Calculated properties

Within DFT (PBE), CePdGa6 in P4/mmm (remark: doubtful: the average over energy may be far from the value at the Fermi level itself, and can even change the other way) is found to have a density of states within about 0.2 eV of the Fermi energy of 0.633 states/eV per atom.